Simulation summary

CdMn2ZnTe4 (#160) by PW91 (remark: doubtful: it includes the strain energy of another functional's geometry) → formation energy from the elements -0.3 eV atom⁻¹
GaInY2As4 (P4/mmm) by r2SCAN → formation energy from the elements -0.8 eV atom⁻¹
ScCr4Sb2 (#102) by PBE → formation energy from the elements 0.0 eV atom⁻¹
MgCd3Zn3Se7 (#160) by PET-OMat-S (machine-learned potential) → formation energy from the elements -0.7 eV atom⁻¹
Cr2CN (#123) by SevenNet-l3i5 (machine-learned potential) (remark: not the ground state) → formation energy from the elements -0.2 eV atom⁻¹
MnPd (#166) by SevenNet-l3i5 (machine-learned potential) (remark: not the ground state) → formation energy from the elements 0.0 eV atom⁻¹
SrPbHf2O6 (P4/nbm) by PBEsol → formation energy from the elements -3.1 eV atom⁻¹
InMnF4 (#215) by revPBE (remark: doubtful: it includes the strain energy of another functional's geometry) → formation energy from the elements -2.1 eV atom⁻¹
GeGa2S4 (#119) by PBEsol → formation energy from the elements -0.4 eV atom⁻¹
HfWTiN3 (Imm2) by PET-OMat-S (machine-learned potential) → formation energy from the elements -1.2 eV atom⁻¹
ZrCo6Ge3Si3 (#187) by LAK (remark: doubtful: it includes the strain energy of another functional's geometry) → formation energy from the elements -0.1 eV atom⁻¹
HfZr2Nb2N5 (#107) by PBE (remark: doubtful: it includes the strain energy of another functional's geometry) → formation energy from the elements -1.5 eV atom⁻¹
Ga6P5As (#156) by SevenNet-0 (machine-learned potential) → formation energy from the elements -0.4 eV atom⁻¹
CoNiGeSi (Pm) by PBE → formation energy from the elements -0.4 eV atom⁻¹
ZrVSiGe (#25) by PET-OMat-S (machine-learned potential) → formation energy from the elements -0.3 eV atom⁻¹
Ag3Zn2 (#166) by PBEsol (remark: doubtful: it includes the strain energy of another functional's geometry) → formation energy from the elements 0.0 eV atom⁻¹